First-principles data

compound & system & functional & remark & result \\
\hline
CH2OH* on PF3-precovered Ir(111), 2.9 PF3 nm⁻² & 1.03 nm² cell & RPBE//rev-vdW-DF2 & the same calculation in rev-vdW-DF2 missed its lab check on clean surfaces & ΔEf (vs. CH4(g), H2O(g), H2(g)) 1.62 eV; change in adsorption energy relative to the clean surface (positive = weaker binding) 0.01 eV \\
H* on Al/Rh-terminated RhAl(110) with 5.9 Al(CH3)* per nm² & 1.01 nm² cell & RPBE//rev-vdW-DF2 & the same calculation in rev-vdW-DF2 missed its lab check on clean surfaces & E_form (ref. H2(g)) 0.12 eV; change in adsorption energy relative to the clean surface (positive = weaker binding) 0.49 eV \\
atomic N coadsorbed with 1.8 preadsorbed CH2CHCHCH2 per nm² on Mo(110) & 1.12 nm² cell & rev-vdW-DF2 & this method missed its lab check on clean surfaces; the layer has a lower arrangement that the search missed & E_form using NH3 gas and H2 gas as references -1.08 eV; change in adsorption energy relative to the clean surface (positive = weaker binding) -0.13 eV \\
P_In near the Al2O3/In-terminated InP(001) interface & 0.4 Å into the InP from interface 1, the upper cation-terminated (001) face of InP against Al2O3, at a site bonded to 3 O + 2 P, Fermi level at the VBM of InP, against black P and tetragonal In & HISS & one site in one model; a charge may be bound only by the small cell; a hybrid's energy for a metal is a doubtful reference; not checked against measurements & ΔHf (q = 0) 1.99 eV \\